We ran r2SCAN on Rb2NaCaF6 (Fm-3m) (at 12 GPa) (remark: doubtful: a missing or small moment may come from starting with too little spin, or none) and found that its electronic density of states near the Fermi level (within about 0.2 eV) is 1.752 states/eV per atom. When HfTeSe2S2 (P-1) is calculated with HSE06+D3(BJ), the highest phonon frequency at q = 0 for the cell used in the calculation is 310.4 1/cm and the E_mix (ref. HfTeSe4 and HfTeS4, both C2/m) is 4.234 meV atom⁻¹. When InGaPAs (P3m1) (biaxially strained by -0.8% in the (10-10) plane) is calculated with HSE06, the computed min. direct gap is 0.834 eV, the strain energy per atom is 1.442 meV atom⁻¹ and the mean in-plane stress (negative in compression) is -1.196 GPa. We ran PBEsol on Al2PAs (P3m1) (on the lattice of Ga2PAs) and found that its computed E_gap is 1.5 eV. When rock-salt InSe (Fm-3m) (+2.25% biaxial strain in the (001) plane, other dimensions held) is calculated with PET-OMAD-S (machine-learned potential) (remark: without LO-TO splitting), the highest optical phonon frequency at Γ is 104 1/cm. Experiment gives unstrained InSe (γ (3R), R3m) a highest zone-centre phonon of 225 cm⁻¹ (single crystal, A1 nonpolar mode, Raman scattering). We ran HSE06+D3(BJ) on ZrNb2TaS8 (P3m1) and found that its computed E_gap is 0.0 eV. We ran HSE06 on MgCd3Te4 (C2/m) and found that its volume is 28 A^3/atom. We ran PET-OMAD-S (machine-learned potential) on PbCdSn2Se4 (P2/m) (biaxially strained by +1.6% in the (001) plane) and found that its volume is 26 A^3/atom. We ran PBEsol on HfIr2Ga (I4/mmm) and found that its electronic density of states near the Fermi level (within about 0.2 eV) is 0.226 states/eV per atom, its average Fermi velocity is 8.745 10⁵ m/s, its Voigt–Reuss–Hill shear modulus is 94.05 GPa, its Hill Young's modulus E_H is 249.4 GPa, its C11 is 311.3 GPa and its C12 is 208.8 GPa. We ran PET-OMat-S (machine-learned potential) on Mn5Mo (C2/m) and found that its volume is 12 A^3/atom. When Hf3ZrCN3 (Pm-3m) is calculated with MACE-MPA-0 (machine-learned potential), the minimum optical phonon frequency ω_min at the Γ point (imaginary modes negative) is 128.2 1/cm. When AlBAs2 (P-4m2) (-2% biaxial strain in the (100) plane) is calculated with PBEsol, the strain energy per atom is 10.31 meV atom⁻¹ and the mean in-plane stress (negative in compression) is -4.657 GPa.